SOGGA11 predicts that ordered GeS0.2Se0.4Te0.4 [R-3m] (4 GPa) has an average volume per atom of 20.9 Å^3/atom.